DFT results

Within LC-ωPBE-D3(BJ)/SMD//B3LYP-D4, AcOOH-mediated oxidation of the silicon model compound Si(SiH3)(OH)F–SiH3 at its Si–Si bond in water (3 further explicit waters, etchant at 1 mol/L, multistep oxidation) (remark: this method missed its lab check) is found to have a relative Gibbs energy of the pre-reactive complex (25 °C, separated reactants as zero) of 16.1 kJ/mol, a G_rel of the Si–O bond-forming, H-transfer transition state TS1 (25 °C, zero at separated reactants) of 45.7 kJ/mol, a ΔG(INT) vs. separated reactants (adduct, 25 °C) of 46.4 kJ/mol, a relative Gibbs energy of TS2 at 25 °C (forming Si–O, breaking Si–Si and O–O, separated reactants = 0) of 77.3 kJ/mol and a G_rel of the product complex (25 °C, reference: infinitely separated reactants) of -527.1 kJ/mol.
the H2SO5-induced oxidation in water of the Si–Ge linkage in a Si(GeH3)(OH)2–GeH3 cluster representing SiGe (3 further explicit waters, etchant at 1 mol/L, its parts already together, one-step oxidation) was studied in LC-ωPBE-D3(BJ)/SMD//B3LYP-D4 (remark: this method missed its lab check), where its relative Gibbs energy of the pre-reactive complex (25 °C, separated reactants as zero) equals 8.6 kJ/mol and its G_rel of the product complex (25 °C, reference: infinitely separated reactants) equals -474.1 kJ/mol.
Within LC-ωPBE-D3(BJ)/SMD//B3LYP-D4, Si–N bond cleavage in the silicon oxynitride cluster model Si(OSiH3)3-NHSiH3 by HF2⁻ in aqueous solution (3 further explicit waters, etchant at 1 mol/L, associative path) (remark: this method missed its lab check) is found to have a relative Gibbs energy of the pre-reactive complex (25 °C, separated reactants as zero) of 33.0 kJ/mol, a ΔG‡(TS1) vs. separated reactants (Si–F formation, 25 °C) of 54.0 kJ/mol, a Gibbs free energy of the first intermediate (adduct) relative to the separated reactants at 25 °C of 36.5 kJ/mol, a ΔG of TS2 vs. separated reactants (H transfer, 25 °C) of 45.7 kJ/mol, a free energy of intermediate 2 (an adduct) with respect to the isolated reactants at 25 °C of 14.0 kJ/mol and a ΔG‡ for Si-N bond cleavage via TS3 measured from the separated reactants at 25 °C of 29.6 kJ/mol.
water-induced Si–O bond scission in aqueous Si(OH)3-OSiF3 (a molecular model of SiO2) (3 further explicit waters, in pure water, associative path) was studied in ωB97M-V/C-PCM//B3LYP-D4 (remark: this method missed its lab check), where its relative Gibbs energy of the pre-reactive complex (25 °C, separated reactants as zero) equals 12.7 kJ/mol, its ΔG‡(TS1) vs. separated reactants (Si–O formation, 25 °C) equals 46.5 kJ/mol, its Gibbs free energy of the first intermediate (adduct) relative to the separated reactants at 25 °C equals 32.8 kJ/mol, its free energy of intermediate 2 (an adduct) with respect to the isolated reactants at 25 °C equals 58.2 kJ/mol, its ΔG‡ for Si-O bond cleavage via TS3 measured from the separated reactants at 25 °C equals 81.8 kJ/mol and its G_rel of the product complex (25 °C, reference: infinitely separated reactants) equals 27.5 kJ/mol.
Within LC-ωPBE-D3(BJ)/SMD//B3LYP-D4, Si–N bond cleavage in the silicon oxynitride cluster model Si(OSiH3)2(OH)-NHSiH3 by HF2⁻ in aqueous solution (3 further explicit waters, etchant at 1 mol/L, associative path) (remark: this method missed its lab check) is found to have a relative Gibbs energy of the pre-reactive complex (25 °C, separated reactants as zero) of 21.5 kJ/mol, a ΔG‡(TS1) vs. separated reactants (Si–F formation, 25 °C) of 64.2 kJ/mol, a ΔG(INT) vs. separated reactants (adduct, 25 °C) of 13.2 kJ/mol, a ΔG‡(TS2) with respect to the separated reactants for Si–N bond scission at 25 °C of 20.1 kJ/mol and a G_rel of the product complex (25 °C, reference: infinitely separated reactants) of -5.9 kJ/mol.
Within PBE0-D3(BJ)/SMD//B3LYP-D4, the aqueous SiF3-OSi(OH)F2 + HF + H3O⁺ reaction (Si–O cleavage, SiO2 cluster model) (3 further explicit waters, etchant at 1 mol/L, its parts already together, associative path) (remark: this method missed its lab check) is found to have a relative Gibbs energy of the pre-reactive complex (25 °C, separated reactants as zero) of 26.9 kJ/mol, a ΔG‡(TS1) vs. separated reactants (Si–F formation, 25 °C) of 43.0 kJ/mol, a Gibbs free energy of the first intermediate (adduct) relative to the separated reactants at 25 °C of 18.7 kJ/mol, a free energy of the second transition state (formation of the Si–O bond) relative to the isolated reactants at 25 °C of 41.1 kJ/mol, a free energy of intermediate 2 (an adduct) with respect to the isolated reactants at 25 °C of 36.0 kJ/mol and an Int3 adduct free energy vs. free reactants (25 °C) of 39.5 kJ/mol.
Within ωB97M-V/C-PCM//B3LYP-D4, the H2SO4-aided aqueous reaction of water with the SiO2 model cluster SiF3-OSi(OH)3 that breaks the Si–O bond (3 further explicit waters, etchant at 1 mol/L, its parts already together, associative path) (remark: this method missed its lab check) is found to have a relative Gibbs energy of the pre-reactive complex (25 °C, separated reactants as zero) of 14.3 kJ/mol, a Gibbs free energy of the first intermediate (adduct) relative to the separated reactants at 25 °C of 29.5 kJ/mol, a ΔG‡ of TS2 (2 H transfers) measured from the separated reactants at 25 °C of 64.0 kJ/mol, a free energy of intermediate 2 (an adduct) with respect to the isolated reactants at 25 °C of 49.3 kJ/mol, a ΔG‡ for H transfer via TS3 measured from the separated reactants at 25 °C of 48.0 kJ/mol and an Int3 adduct free energy vs. free reactants (25 °C) of 40.7 kJ/mol.
Within ωB97M-V/SMD//B3LYP-D4, aqueous Ge–H oxidation of germanium, modeled as a Ge(GeH3)2F-H cluster, with H2O2 as the oxidant (3 further explicit waters, etchant at 1 mol/L, multistep oxidation) (remark: this method missed its lab check) is found to have a relative Gibbs energy of the pre-reactive complex (25 °C, separated reactants as zero) of 25.9 kJ/mol, a ΔG(INT) vs. separated reactants (adduct, 25 °C) of 70.5 kJ/mol and a G_rel of the product complex (25 °C, reference: infinitely separated reactants) of -359.7 kJ/mol.